Computed values

Task: estimate the r2SCAN+rVV10 result for orthorhombic TaMo3S8 [Imm2, no. 44] (keeping the TaMo3Se8 lattice).
Answer: ⟨d_NN⟩ 2.452 Å and average S-site bond length (3 nearest neighbors) 2.457 Å

Task: estimate the GGA-PBEsol result for orthorhombic Sc2MnNi3 [Cmmm, no. 65] (+1.6% strain along the [001] axis, no transverse cell relaxation).
Answer: ⟨d_NN⟩ 2.572 Å, shortest Ni–neighbor distance in the first coordination shell 2.531 Å and maximum first-shell bond length around nickel 3.239 Å

Task: estimate the r²SCAN result for SrCaSnP2 [Cmc21] (on the lattice of SrCaZnP2).
Answer: ⟨d_NN⟩ 2.724 Å and average Sn-site bond length (4 nearest neighbors) 2.777 Å

Task: estimate the HSE06 result for In3AlAs2Sb2 [P-4m2] (on the lattice of In3AlP2Sb2).
Answer: ⟨d_NN⟩ 2.613 Å and average As-site bond length (4 nearest neighbors) 2.551 Å

Task: estimate the r²SCAN result for cubic Sr2MoCdO6 [Fm-3m, no. 225] (keeping the Sr2UCdO6 lattice).
Answer: ⟨d_NN⟩ 2.195 Å and average Mo-site bond length (6 nearest neighbors) 1.940 Å

Q: What does GGA-PBEsol give for RuCo2Ni [Cm] (+0.75% shear strain between [100] and [010])?
A: The ⟨d_NN⟩ is 2.465 Å, the shortest Ru–neighbor distance in the first coordination shell is 2.492 Å and the maximum first-shell bond length around ruthenium is 2.548 Å.

Q: What does r²SCAN give for orthorhombic Ni3Sb2 [Ibam, no. 72] (+2% biaxial strain parallel to (001), zero out-of-plane strain)?
A: The ⟨d_NN⟩ is 2.517 Å, the shortest Ni–neighbor distance in the first coordination shell is 2.468 Å and the maximum first-shell bond length around nickel is 3.216 Å.

Task: estimate the r2SCAN+rVV10 result for MoTaSe4 [C2/m] (on the lattice of ZrTaSe4).
Answer: ⟨d_NN⟩ 2.605 Å and average Mo-site bond length (6 nearest neighbors) 2.604 Å